Simulation summary

PBEsol ΔSCF on r2SCAN+rVV10 geometries gives a surface O atom (bonded to H and Si, and to Hf of the adsorbate; donating an H bond to O; 0.1 Å above the adsorbate-free surface's top heavy atom; one of 2 alike) beside intact adsorbed HfCl4 on (0001) surface of α-quartz (SiO2) with 9.7 geminal silanol groups per nm² (0.70 nm⁻² coverage) (remark: its lab check passed, but had no case like this) an O 1s binding energy (referenced to the vacuum level of the adsorbate-free surface, calibrated to one measured line) of 538.86 eV and a XPS chemical shift of O 1s from the substrate component of 0.88 eV.